DFT results

compound & space group & case & theory & remark & result \\
\hline
Ag2InBS4 & I-4 & (001)-plane biaxial strain: +3% & rMS-RPBEl & - & E_strained − E_unstrained 6.784 meV/atom; direction-averaged in-plane stress σ_ip (positive for tension) 1.749 GPa \\
HfSnPtSe6 & R3 & pressurized to 1.5 GPa & r²SCAN+D3(BJ) & without LO-TO splitting & maximum zone-center phonon frequency (no LO-TO splitting) 233 cm⁻¹ \\
BaGa5 & P6/mmm & - & LDA (VWN) & - & density of states N(E) averaged over approximately E_F ± 0.2 eV 0.479 states/eV per atom \\
Sc2ZrN2 & Immm & - & TM & - & atomic volume 14.2 Å3/atom \\